Relaxed structures from a DFT study of Al on Si's site next to interstitial O in SiC (P63mc)

They can include metastable forms and reference structures, such as a clean host or a free molecule. Learned potentials proposed many of the starting structures, and made any amorphous part.

A periodic cell (AlC200OSi199, charge +1), relaxed in HSE06:
401
Lattice="15.3642 0 0 -7.6821 13.3058 0 0 0 20.1129" pbc="T T T"
Si 6.146 0.001 -0.001
Si 4.609 2.66 0.001
Si 7.682 2.66 0.001
Si -3.072 5.323 0
Si 0 5.323 0
Si 3.072 5.321 -0.001
Si 6.146 5.32 0
Si 9.219 5.321 -0.001
Si -4.607 7.985 -0.001
Si -1.536 7.985 0.002
Si 1.535 7.985 -0.001
Si -3.072 10.647 -0.001
Si -0.001 10.647 -0.001
C 0.005 0.011 1.871
C 3.074 0.005 1.883
C 6.146 0.004 1.885
C 9.217 0.005 1.883
C 12.286 0.011 1.871
C -1.536 2.669 1.879
C 1.539 2.668 1.882
C 4.61 2.665 1.887
C 7.681 2.665 1.887
C 10.752 2.668 1.882
C -3.073 5.327 1.886
C 0 5.327 1.886
C 3.074 5.326 1.885
C 6.146 5.324 1.885
C 9.218 5.326 1.885
C -4.608 7.988 1.884
C -1.536 7.987 1.887
C 1.535 7.988 1.884
C 4.609 7.987 1.881
C 7.683 7.987 1.881
C -3.072 10.649 1.885
C -0.001 10.649 1.885
C -6.143 10.651 1.878
C 3.07 10.651 1.878
C 6.146 10.655 1.876
Si 0.001 1.785 2.503
Si 3.073 1.779 2.512
Si 6.146 1.777 2.514
Si 9.218 1.779 2.512
Si 12.29 1.785 2.503
Si -1.536 4.442 2.511
Si 1.537 4.441 2.511
Si 4.609 4.438 2.513
Si 7.682 4.438 2.513
Si 10.755 4.441 2.511
Si -3.072 7.101 2.513
Si 0 7.101 2.513
Si 3.07 7.1 2.504
Si 6.146 7.099 2.501
Si 9.222 7.1 2.504
Si -4.607 9.763 2.508
Si -1.536 9.762 2.513
Si 1.534 9.763 2.508
Si 4.606 9.766 2.494
Si 7.685 9.766 2.494
Si -6.145 12.426 2.505
Si -3.073 12.424 2.512
Si 0 12.424 2.512
Si 3.072 12.426 2.505
Si 6.146 12.442 2.482
C 0.002 1.795 4.393
C 3.073 1.782 4.405
C 6.146 1.78 4.407
C 9.218 1.782 4.405
C 12.289 1.795 4.393
C -1.536 4.448 4.404
C 1.538 4.447 4.404
C 4.61 4.442 4.408
C 7.682 4.442 4.408
C 10.753 4.447 4.404
C -3.073 7.105 4.407
C 0.001 7.105 4.407
C 3.068 7.102 4.398
C 6.146 7.102 4.396
C 9.224 7.102 4.398
C -4.608 9.764 4.4
C -1.536 9.764 4.405
C 1.535 9.764 4.4
C 4.609 9.771 4.385
C 7.682 9.771 4.385
C -6.146 12.428 4.398
C -3.073 12.425 4.405
C 0 12.425 4.405
C 3.073 12.428 4.398
C 6.146 12.465 4.36
Si 6.146 10.705 4.941
Si 0.003 0.026 5.004
Si 3.073 0.007 5.023
Si 6.146 0.005 5.026
Si 9.218 0.007 5.023
Si 12.288 0.026 5.004
Si -1.536 2.675 5.019
Si 1.538 2.674 5.021
Si 4.609 2.665 5.026
Si 7.682 2.665 5.026
Si 10.753 2.674 5.021
Si -3.073 5.332 5.025
Si 0 5.332 5.025
Si 3.073 5.329 5.023
Si 6.146 5.326 5.023
Si 9.218 5.329 5.023
Si -4.607 7.993 5.025
Si -1.536 7.991 5.026
Si 1.534 7.993 5.025
Si 4.6 7.989 4.983
Si 7.692 7.989 4.983
Si -6.141 10.653 5.013
Si -3.072 10.651 5.024
Si -0.001 10.651 5.024
Si 3.068 10.653 5.013
C 6.146 10.744 6.802
C 0.004 0.035 6.886
C 3.073 0.006 6.911
C 6.146 0.004 6.913
C 9.218 0.006 6.911
C 12.287 0.035 6.886
C -1.536 2.678 6.906
C 1.54 2.679 6.907
C 4.61 2.667 6.914
C 7.682 2.667 6.914
C 10.751 2.679 6.907
C -3.075 5.333 6.913
C 0.002 5.333 6.913
C 3.078 5.338 6.914
C 6.146 5.329 6.92
C 9.213 5.338 6.914
C -1.536 7.99 6.914
C 1.544 7.992 6.917
C 4.616 8 6.895
C 7.675 8 6.895
C 10.747 7.992 6.917
C -6.141 10.65 6.9
C -3.072 10.649 6.911
C -0.001 10.649 6.911
C 3.068 10.65 6.9
Si 6.146 8.97 7.208
Si 1.542 0.907 7.533
Si 4.61 0.89 7.541
Si 7.681 0.89 7.541
Si 10.749 0.907 7.533
Si 13.828 0.905 7.528
Si 6.146 3.547 7.543
Si 0.001 3.559 7.539
Si 3.075 3.557 7.539
Si 9.216 3.557 7.539
Si 12.29 3.559 7.539
Si -1.536 6.216 7.542
Si 1.536 6.217 7.542
Si 4.614 6.215 7.537
Si 7.677 6.215 7.537
Si 10.755 6.217 7.542
Si -3.073 8.878 7.541
Si 0 8.878 7.541
Si 3.077 8.884 7.54
Si 9.214 8.884 7.54
Si -4.605 11.538 7.541
Si -1.536 11.535 7.541
Si 1.532 11.538 7.541
Si 4.582 11.578 7.507
Si 7.709 11.578 7.507
O 6.146 9.381 8.895
C 1.556 0.918 9.426
C 4.611 0.883 9.433
C 7.68 0.883 9.433
C 10.735 0.918 9.426
C 13.828 0.896 9.423
C 3.075 3.544 9.433
C 6.146 3.534 9.437
C 9.217 3.544 9.433
C 0.001 3.554 9.432
C 12.29 3.554 9.432
C -1.536 6.212 9.435
C 1.535 6.21 9.438
C 4.599 6.16 9.441
C 7.692 6.16 9.441
C 10.756 6.21 9.438
C -3.072 8.871 9.436
C -0.001 8.871 9.436
C 3.088 8.865 9.446
C 9.203 8.865 9.446
C -4.594 11.526 9.434
C -1.536 11.53 9.434
C 1.521 11.526 9.433
C 4.502 11.617 9.37
C 7.79 11.617 9.37
C 6.146 8.441 9.8
Si 0.031 0.036 10.035
Si 12.261 0.036 10.035
Si 3.075 -0.001 10.052
Si 9.216 -0.001 10.052
Si -1.536 2.665 10.052
Si 1.537 2.669 10.056
Si 4.607 2.65 10.059
Si 7.684 2.65 10.059
Si 10.754 2.669 10.056
Si -3.067 5.321 10.059
Si -0.006 5.321 10.059
Si 3.043 5.29 10.069
Si 6.146 5.286 10.076
Si 9.248 5.291 10.069
Si -4.593 7.981 10.065
Si -1.536 7.982 10.059
Si 1.52 7.981 10.065
Si -3.067 10.646 10.058
Si -0.006 10.646 10.058
Si -6.142 10.664 10.052
Si 3.069 10.664 10.052
Al 6.146 10.935 10.054
Si -1.536 13.302 10.056
Si 4.44 7.844 10.208
Si 7.852 7.844 10.209
C 1.533 2.651 11.942
C 4.607 2.652 11.944
C 7.684 2.652 11.944
C 10.759 2.651 11.942
C 13.828 2.654 11.939
C -0.002 5.316 11.945
C 12.293 5.316 11.945
C -1.536 7.979 11.944
C -3.072 10.638 11.944
C -0.001 10.638 11.944
C 3.075 10.634 11.94
C 9.216 10.634 11.94
C -4.611 13.298 11.939
C -1.536 13.299 11.941
C 1.538 13.298 11.939
C 4.611 13.292 11.93
C 7.681 13.292 11.93
C 3.063 5.306 11.954
C 6.146 5.306 11.956
C 9.228 5.306 11.954
C 4.574 7.935 12.043
C 7.718 7.935 12.043
C 1.532 7.974 11.952
C 10.759 7.974 11.952
C 6.146 10.573 11.983
Si -0.004 1.762 12.569
Si 3.069 1.764 12.573
Si 6.146 1.765 12.574
Si 9.222 1.764 12.573
Si 12.296 1.762 12.569
Si -1.536 4.426 12.574
Si 1.526 4.418 12.581
Si 4.603 4.418 12.584
Si 7.689 4.418 12.584
Si 10.766 4.418 12.581
Si -3.065 7.089 12.579
Si -0.008 7.089 12.579
Si 3.032 7.061 12.631
Si 6.146 7.06 12.624
Si 9.259 7.061 12.631
Si 4.595 9.74 12.596
Si 7.696 9.74 12.596
Si -4.606 9.753 12.576
Si -1.536 9.753 12.576
Si 1.533 9.753 12.576
Si -6.146 12.41 12.569
Si -3.073 12.413 12.572
Si 0 12.413 12.572
Si 3.073 12.41 12.569
Si 6.146 12.401 12.567
C -0.002 1.764 14.46
C 3.071 1.767 14.463
C 6.146 1.768 14.464
C 9.22 1.767 14.463
C 12.293 1.764 14.46
C -1.536 4.427 14.464
C 1.532 4.425 14.469
C 4.607 4.427 14.472
C 7.685 4.427 14.472
C 10.759 4.425 14.469
C -3.07 7.09 14.468
C -0.003 7.09 14.468
C 3.057 7.079 14.501
C 6.146 7.082 14.496
C 9.234 7.079 14.501
C -4.608 9.749 14.467
C 1.535 9.749 14.467
C 4.602 9.743 14.481
C 7.689 9.743 14.481
C -1.536 9.752 14.465
C -6.146 12.41 14.461
C -3.073 12.413 14.462
C 0 12.413 14.462
C 3.073 12.41 14.461
C 6.146 12.404 14.458
Si 1.534 2.65 15.086
Si 4.608 2.651 15.089
Si 7.683 2.651 15.089
Si 10.758 2.65 15.086
Si 13.828 2.653 15.084
Si -3.07 5.315 15.09
Si -0.003 5.315 15.09
Si 3.066 5.305 15.104
Si 6.146 5.306 15.103
Si 9.225 5.305 15.104
Si -4.598 7.979 15.102
Si -1.536 7.979 15.091
Si 1.526 7.979 15.102
Si 4.601 7.972 15.105
Si 7.69 7.972 15.105
Si -6.141 10.638 15.092
Si -3.072 10.64 15.087
Si -0.001 10.64 15.087
Si 3.068 10.638 15.092
Si 6.146 10.631 15.089
Si -4.609 13.299 15.084
Si -1.536 13.299 15.085
Si 1.536 13.299 15.084
Si 4.608 13.296 15.082
Si 7.683 13.296 15.082
C 1.536 2.656 16.97
C 4.609 2.655 16.973
C 7.682 2.655 16.973
C 10.756 2.656 16.97
C 13.828 2.657 16.968
C -3.072 5.319 16.973
C -0.001 5.319 16.973
C 3.071 5.314 16.982
C 6.146 5.314 16.981
C 9.22 5.314 16.982
C -4.605 7.981 16.981
C -1.536 7.981 16.975
C 1.532 7.981 16.981
C 4.607 7.977 16.983
C 7.684 7.977 16.983
C -6.143 10.641 16.974
C -3.072 10.642 16.972
C -0.001 10.642 16.972
C 3.07 10.641 16.974
C 6.146 10.639 16.972
C -4.609 13.302 16.969
C -1.536 13.302 16.97
C 1.536 13.302 16.969
C 4.61 13.3 16.966
C 7.682 13.3 16.966
Si 1.537 0.883 17.596
Si 4.609 0.882 17.6
Si 7.682 0.882 17.6
Si 10.754 0.883 17.596
Si 13.828 0.884 17.595
Si 0 3.544 17.599
Si 3.072 3.54 17.604
Si 6.146 3.54 17.605
Si 9.219 3.54 17.604
Si 12.292 3.544 17.599
Si -1.536 6.207 17.603
Si 1.534 6.205 17.605
Si 4.608 6.202 17.607
Si 7.683 6.202 17.607
Si 10.757 6.205 17.605
Si -3.07 8.87 17.605
Si -0.003 8.87 17.605
Si 3.07 8.868 17.605
Si 6.146 8.866 17.604
Si 9.221 8.868 17.605
Si -4.607 11.53 17.6
Si -1.536 11.53 17.6
Si 1.534 11.53 17.6
Si 4.609 11.528 17.597
Si 7.683 11.528 17.597
C 1.539 0.889 19.485
C 4.61 0.887 19.491
C 7.681 0.887 19.491
C 10.753 0.889 19.485
C 13.828 0.889 19.485
C 0.001 3.549 19.49
C 3.074 3.547 19.493
C 6.146 3.546 19.494
C 9.217 3.547 19.493
C 12.291 3.549 19.49
C -1.536 6.21 19.493
C 1.536 6.209 19.494
C 4.609 6.208 19.495
C 7.682 6.208 19.495
C 10.755 6.209 19.494
C -3.071 8.872 19.494
C -0.002 8.872 19.494
C 3.071 8.871 19.493
C 6.146 8.871 19.492
C 9.22 8.871 19.493
C -4.607 11.533 19.49
C -1.536 11.533 19.491
C 1.534 11.533 19.49
C 4.608 11.533 19.487
C 7.683 11.533 19.487
Si 0.003 0.004 20.101
Si 3.074 0.002 20.109
Si 9.218 0.002 20.109
Si 12.289 0.004 20.101
Si -1.536 2.663 20.107
Si 1.537 2.662 20.109
Si 10.754 2.662 20.109
Si 4.608 7.984 20.108
Si 7.683 7.984 20.108
Si -6.144 10.648 20.107
Si 3.071 10.648 20.107
Si 6.146 10.648 20.104

A periodic cell (AlC200OSi199, net moment 1 μB), relaxed in HSE06:
401
Lattice="15.3642 0 0 -7.6821 13.3058 0 0 0 20.1129" pbc="T T T"
Si 6.146 0.001 -0.001
Si 4.61 2.661 0
Si 7.682 2.661 0
Si -3.073 5.324 -0.001
Si 0 5.324 -0.001
Si 3.073 5.322 -0.001
Si 6.146 5.321 -0.001
Si 9.218 5.322 -0.001
Si -1.536 7.985 0.001
Si -3.072 10.647 -0.001
Si -0.001 10.647 -0.001
C 0.006 0.013 1.868
C 3.075 0.006 1.882
C 6.146 0.004 1.885
C 9.217 0.006 1.882
C 12.285 0.013 1.868
C -1.536 2.67 1.878
C 1.539 2.669 1.881
C 4.61 2.665 1.887
C 7.681 2.665 1.887
C 10.752 2.669 1.881
C -3.073 5.328 1.885
C 0.001 5.328 1.885
C 3.074 5.326 1.884
C 6.146 5.324 1.884
C 9.217 5.326 1.884
C -4.608 7.988 1.883
C -1.536 7.988 1.887
C 1.535 7.988 1.883
C 4.609 7.987 1.879
C 7.683 7.987 1.879
C -3.072 10.65 1.884
C -0.001 10.65 1.884
C -6.142 10.652 1.876
C 3.069 10.652 1.876
C 6.146 10.656 1.873
Si 0.001 1.786 2.504
Si 3.073 1.779 2.513
Si 6.146 1.778 2.515
Si 9.218 1.779 2.513
Si 12.29 1.786 2.504
Si -1.536 4.442 2.512
Si 1.537 4.442 2.512
Si 4.61 4.439 2.515
Si 7.682 4.439 2.515
Si 10.754 4.442 2.512
Si -3.073 7.102 2.514
Si 0 7.102 2.514
Si 3.07 7.101 2.505
Si 6.146 7.099 2.503
Si 9.221 7.101 2.505
Si -4.608 9.763 2.509
Si -1.536 9.763 2.514
Si 1.535 9.763 2.509
Si 4.606 9.765 2.493
Si 7.686 9.765 2.493
Si -6.145 12.426 2.505
Si -3.073 12.424 2.513
Si 0 12.424 2.513
Si 3.072 12.426 2.505
Si 6.146 12.444 2.478
C 6.146 12.471 4.35
C 0.003 1.796 4.392
C 3.073 1.782 4.405
C 6.146 1.78 4.407
C 9.218 1.782 4.405
C 12.289 1.796 4.392
C -1.536 4.448 4.403
C 1.538 4.447 4.404
C 4.61 4.442 4.408
C 7.681 4.442 4.408
C 10.753 4.447 4.404
C -3.074 7.105 4.407
C 0.001 7.105 4.407
C 3.068 7.102 4.397
C 6.146 7.101 4.395
C 9.223 7.102 4.397
C -4.608 9.764 4.4
C -1.536 9.764 4.405
C 1.535 9.764 4.4
C 4.609 9.771 4.38
C 7.683 9.771 4.38
C -6.147 12.429 4.397
C -3.073 12.425 4.405
C 0 12.425 4.405
C 3.074 12.429 4.397
Si 6.146 10.71 4.934
Si 0.001 0.026 5.006
Si 3.072 0.007 5.025
Si 6.146 0.005 5.027
Si 9.219 0.007 5.025
Si 12.29 0.026 5.006
Si -1.536 2.675 5.02
Si 1.538 2.674 5.023
Si 4.609 2.666 5.028
Si 7.682 2.666 5.028
Si 10.753 2.674 5.023
Si -3.074 5.332 5.027
Si 0.001 5.332 5.027
Si 3.074 5.33 5.027
Si 6.146 5.328 5.029
Si 9.218 5.33 5.027
Si -4.609 7.993 5.027
Si -1.536 7.991 5.028
Si 1.536 7.993 5.027
Si 4.601 7.989 4.99
Si 7.691 7.989 4.99
Si -6.144 10.653 5.015
Si -3.073 10.651 5.026
Si 0 10.651 5.026
Si 3.071 10.653 5.015
C 6.146 10.756 6.775
C 0.004 0.036 6.885
C 3.072 0.006 6.911
C 6.146 0.003 6.913
C 9.219 0.006 6.911
C 12.287 0.036 6.885
C -1.536 2.678 6.906
C 1.54 2.678 6.907
C 4.609 2.666 6.915
C 7.682 2.666 6.915
C 10.752 2.678 6.907
C -3.075 5.333 6.913
C 0.002 5.333 6.913
C 3.078 5.337 6.914
C 6.146 5.33 6.923
C 9.213 5.337 6.914
C -1.536 7.99 6.915
C 1.545 7.992 6.917
C 4.617 7.998 6.891
C 7.675 7.998 6.891
C 10.747 7.991 6.917
C -6.143 10.649 6.899
C -3.073 10.648 6.911
C 0 10.648 6.911
C 3.07 10.649 6.899
Si 6.146 8.98 7.226
Si 1.539 0.905 7.536
Si 4.609 0.889 7.542
Si 7.682 0.889 7.542
Si 10.752 0.905 7.536
Si 13.828 0.904 7.53
Si 6.146 3.549 7.547
Si 0.001 3.558 7.54
Si 3.074 3.557 7.543
Si 9.217 3.557 7.543
Si 12.29 3.558 7.54
Si -1.536 6.216 7.543
Si 1.538 6.216 7.545
Si 10.753 6.216 7.545
Si -3.075 8.876 7.543
Si 0.002 8.876 7.543
Si 3.083 8.883 7.544
Si 9.208 8.883 7.544
Si -4.608 11.536 7.542
Si -1.536 11.534 7.542
Si 1.536 11.536 7.542
Si 4.59 11.576 7.511
Si 7.701 11.576 7.511
Si 4.614 6.218 7.551
Si 7.677 6.218 7.551
O 6.146 9.447 8.825
C 1.552 0.913 9.428
C 4.611 0.88 9.434
C 7.681 0.88 9.434
C 10.74 0.913 9.428
C 13.828 0.896 9.424
C 3.069 3.534 9.435
C 6.146 3.532 9.438
C 9.223 3.534 9.435
C 0 3.552 9.433
C 12.291 3.552 9.433
C 4.582 6.147 9.447
C 7.71 6.147 9.447
C -1.536 6.21 9.436
C 1.535 6.206 9.439
C 10.757 6.206 9.439
C -3.074 8.868 9.436
C 0.001 8.868 9.436
C 3.09 8.862 9.445
C 9.201 8.862 9.445
C -4.595 11.524 9.433
C -1.536 11.527 9.434
C 1.522 11.524 9.433
C 4.51 11.615 9.374
C 7.781 11.615 9.374
C 6.146 8.484 9.787
Si 0.023 0.024 10.038
Si 12.268 0.024 10.038
Si -6.151 10.661 10.047
Si 3.078 10.66 10.047
Al 6.146 10.85 10.046
Si 4.606 2.65 10.058
Si 7.685 2.65 10.058
Si -1.536 2.662 10.052
Si 1.536 2.663 10.056
Si 10.756 2.663 10.056
Si -3.069 5.321 10.059
Si -0.004 5.321 10.059
Si 3.049 5.285 10.067
Si 6.146 5.294 10.069
Si 9.242 5.285 10.067
Si -4.604 7.98 10.063
Si -1.536 7.981 10.058
Si 1.532 7.98 10.063
Si -3.069 10.643 10.057
Si -0.004 10.643 10.057
Si -4.61 13.302 10.051
Si -1.536 13.3 10.055
Si 1.538 13.302 10.051
Si 4.489 7.854 10.183
Si 7.802 7.854 10.183
C 1.532 2.652 11.943
C 4.607 2.651 11.944
C 7.684 2.651 11.944
C 10.759 2.652 11.943
C 13.828 2.655 11.94
C -0.002 5.316 11.946
C 12.293 5.316 11.946
C -1.536 7.979 11.944
C -3.073 10.638 11.943
C 0 10.638 11.943
C 3.076 10.634 11.939
C 9.215 10.634 11.939
C -4.612 13.297 11.939
C -1.536 13.298 11.941
C 1.539 13.297 11.939
C 4.612 13.296 11.934
C 7.68 13.296 11.934
C 3.062 5.304 11.955
C 6.146 5.306 11.954
C 9.23 5.304 11.955
C 4.572 7.934 12.033
C 7.719 7.934 12.033
C 1.533 7.973 11.951
C 10.758 7.973 11.951
C 6.146 10.606 11.999
Si -0.004 1.761 12.569
Si 3.069 1.764 12.57
Si 6.146 1.765 12.571
Si 9.222 1.764 12.57
Si 12.295 1.761 12.569
Si -1.536 4.427 12.573
Si 1.528 4.419 12.579
Si 4.604 4.421 12.58
Si 7.688 4.421 12.58
Si 10.764 4.419 12.579
Si -3.068 7.09 12.576
Si -0.005 7.09 12.576
Si 3.042 7.065 12.623
Si 6.146 7.068 12.612
Si 9.249 7.065 12.623
Si 4.607 9.742 12.587
Si 7.684 9.742 12.587
Si -4.611 9.752 12.572
Si -1.536 9.753 12.573
Si 1.538 9.752 12.572
Si -6.15 12.409 12.567
Si -3.074 12.412 12.569
Si 0.002 12.412 12.569
Si 3.077 12.409 12.567
Si 6.146 12.397 12.573
C -0.001 1.766 14.462
C 3.071 1.767 14.463
C 6.146 1.768 14.463
C 9.22 1.767 14.463
C 12.293 1.766 14.462
C -1.536 4.428 14.464
C 1.532 4.425 14.47
C 4.607 4.428 14.471
C 7.685 4.428 14.471
C 10.76 4.425 14.47
C -3.07 7.09 14.468
C -0.003 7.09 14.468
C 3.056 7.078 14.499
C 6.146 7.083 14.492
C 9.235 7.078 14.499
C -4.608 9.75 14.466
C 1.535 9.75 14.466
C 4.602 9.744 14.479
C 7.69 9.744 14.479
C -1.536 9.752 14.465
C -6.147 12.411 14.461
C -3.073 12.413 14.462
C 0 12.413 14.462
C 3.074 12.411 14.461
C 6.146 12.413 14.467
Si 1.534 2.652 15.085
Si 4.608 2.652 15.086
Si 7.683 2.652 15.086
Si 10.758 2.652 15.085
Si 13.828 2.654 15.083
Si -3.07 5.316 15.088
Si -0.002 5.316 15.088
Si 3.067 5.307 15.1
Si 6.146 5.31 15.097
Si 9.225 5.307 15.1
Si -4.601 7.978 15.098
Si -1.536 7.979 15.088
Si 1.528 7.978 15.098
Si 4.602 7.973 15.099
Si 7.689 7.973 15.099
Si -3.073 10.64 15.084
Si 0 10.64 15.084
Si 3.071 10.637 15.088
Si 6.146 10.634 15.083
Si 9.22 10.637 15.088
Si -4.611 13.299 15.082
Si -1.536 13.3 15.083
Si 1.538 13.299 15.082
Si 4.61 13.298 15.083
Si 7.681 13.298 15.083
C -1.536 2.659 16.969
C 1.536 2.657 16.97
C 4.609 2.656 16.972
C 7.682 2.656 16.972
C 10.755 2.657 16.97
C -3.072 5.32 16.973
C -0.001 5.32 16.973
C 3.071 5.314 16.981
C 6.146 5.314 16.979
C 9.22 5.314 16.981
C -4.605 7.982 16.98
C -1.536 7.982 16.974
C 1.532 7.982 16.98
C 4.607 7.977 16.981
C 7.684 7.977 16.981
C -6.143 10.642 16.973
C -3.072 10.642 16.971
C -0.001 10.642 16.971
C 3.07 10.642 16.973
C 6.146 10.64 16.971
C -7.681 13.303 16.969
C -4.609 13.302 16.968
C -1.536 13.302 16.969
C 1.536 13.302 16.968
C 4.608 13.303 16.969
Si 1.538 0.884 17.596
Si 4.609 0.883 17.598
Si 7.682 0.883 17.598
Si 10.754 0.884 17.596
Si 13.828 0.884 17.594
Si 0 3.545 17.598
Si 3.073 3.542 17.603
Si 6.146 3.541 17.603
Si 9.219 3.542 17.603
Si 12.291 3.545 17.598
Si -1.536 6.208 17.601
Si 1.535 6.206 17.603
Si 4.609 6.203 17.605
Si 7.683 6.203 17.605
Si 10.756 6.206 17.603
Si -3.071 8.87 17.603
Si -0.002 8.87 17.603
Si 3.071 8.869 17.602
Si 6.146 8.867 17.6
Si 9.22 8.869 17.602
Si -4.608 11.53 17.598
Si -1.536 11.53 17.598
Si 1.535 11.53 17.598
Si 4.609 11.529 17.595
Si 7.682 11.529 17.595
C 1.54 0.89 19.485
C 4.61 0.888 19.49
C 7.681 0.888 19.49
C 10.751 0.89 19.485
C 13.828 0.89 19.484
C 0.001 3.55 19.489
C 3.074 3.547 19.492
C 6.146 3.546 19.493
C 9.217 3.547 19.492
C 12.29 3.55 19.489
C -1.536 6.211 19.493
C 1.536 6.21 19.493
C 4.61 6.208 19.494
C 7.682 6.208 19.494
C 10.755 6.21 19.493
C -3.071 8.873 19.493
C -0.001 8.873 19.493
C 3.072 8.872 19.492
C 6.146 8.871 19.49
C 9.22 8.872 19.492
C -4.607 11.534 19.489
C -1.536 11.533 19.49
C 1.534 11.534 19.489
C 4.608 11.534 19.486
C 7.684 11.534 19.486
Si 0.003 0.005 20.1
Si 3.074 0.002 20.109
Si 9.217 0.002 20.109
Si 12.288 0.005 20.1
Si -1.536 2.664 20.107
Si 1.538 2.663 20.109
Si 10.754 2.663 20.109
Si -4.608 7.985 20.111
Si 1.535 7.985 20.111
Si 4.609 7.984 20.107
Si 7.683 7.984 20.107
Si -6.144 10.648 20.106
Si 3.071 10.648 20.106
Si 6.146 10.648 20.102
